Calculated properties

Q: What does ωB97M-V//ωB97X-D3(BJ) give for gaseous Ta(NtBu)Br2⁺ (cation of: dibromo(tert-butylimido)tantalum)?
A: The multiplicity of the most stable spin state is 1.

Task: estimate the r²SCAN+rVV10 result for the reaction Ru(tmm)(CO)3 → Ru(tmm)(CO)2* + CO (Ru(tmm)(CO)3 = tricarbonyl(trimethylenemethane)ruthenium) at a full inhibitor layer of butanoic acid (bound by nPrCOOH + OH* → C4H7O2* + H2O; 0.7 per nm²) on methylated a-SiO₂ (SiOCH model) with 2.8 Si-CH₃ and 1.4 OH per nm² (surface cell area 1.45 nm²) (remark: not checked against measurements; an unconfirmed saddle; one patch of a glass that a learned potential made; the slab may have a lower form).
Answer: transition-state energy referenced to the reactants at infinite separation 1.19 eV, barrier height measured from the adsorbed state 1.75 eV and change in transition-state energy due to the inhibitor (inhibited − uninhibited, most favorable site on each) -0.01 eV

Task: estimate the DFT-LDA result for the layered Ruddlesden-Popper perovskite Ca₂HfO₄ ((001) epilayer with 0% biaxial strain, Pbca structure) (remark: not checked against measurements).
Answer: energy of the strained cell relative to the stress-free cell 11.3 meV per formula unit and ⟨σ_∥⟩ (tension positive) 0.0 GPa

Task: estimate the r²SCAN+rVV10 result for the etch step (*Ge)2(*GeCl)GeCl → the surface without it + GeCl2(g) (GeCl2 leaving, with its neighbour's Cl) on Ge(100)-(2×1) slab fully Cl-capped at the dimers, one Cl per dimer atom (1.28 nm² supercell) (remark: for the first to leave a perfect terrace).
Answer: ZPE(separated products) − ZPE(reactants) -0.08 eV

Task: estimate the transition-state theory on HSE06-D3(BJ)//r²SCAN+rVV10 result for bis(acetylacetonato)dioxomolybdenum adsorbed on a full inhibitor layer of acetic acid (bound by AcOH + NH2* → C2H3O2* + NH3; 4.3 per nm²), less one molecule per cell, on amorphous Si₃N₄ with 4.3×10¹⁴ cm⁻² NH₂ and 4.3×10¹⁴ cm⁻² NH (1.16 nm² slab cell, gas phase at 10 Pa) (remark: not checked against measurements; crowded by its periodic images; one patch of a glass that a learned potential made; the slab has a lower form; with estimated vibrations).
Answer: lg θ_eq for molecular adsorption at 250 °C, with no reactions considered -4.6

Task: estimate the rev-vdW-DF2 result for Ru(C6H6)(chd) adsorbed on Ru(0001) precovered with 3.8 CO per nm² (1.59 nm² cell, chd: 1,3-cyclohexadiene).
Answer: q_Bader(ads) 0.13 e, work function change upon adsorption, ΔΦ -1.28 eV and highest harmonic vibrational frequency of the adsorbate 3085 cm^-1

Task: estimate the optB88-vdW//rev-vdW-DF2 result for Ta(NH₃)F₃_ad on N-term. ε-TaN(101̄1) (remark: the same calculation in rev-vdW-DF2 missed its lab check).
Answer: formation energy relative to Ta(s), HF(g), NH₃(g) and H₂(g) -6.93 eV

Task: estimate the r²SCAN-D4/SMD//B3LYP-D4 with no outer waters result for the aqueous conversion of [Ti(C6H5O)(OH)3(H2O)] (distorted trigonal bipyramidal, singlet, ligand bound by 1 phenolic O) to [Ti(C6H5O)(OH)3] (tetrahedral, singlet, ligand bound by 1 phenolic O) (balanced by liquid water; ligand, in any protonation state: phenolate) (remark: not checked against measurements).
Answer: standard Gibbs energy change (ΔG°, 25 °C) -1.2 kJ mol⁻¹